| formula | space group | case | functional | density of states within about 0.4 eV of the Fermi energy [states/eV per atom] |
|---|---|---|---|---|
| Al9Cu4Ni2 | P-3m1 | Ni-site Ag, 1 in every 6 substituted | DFT (r2SCAN) | 0.221 |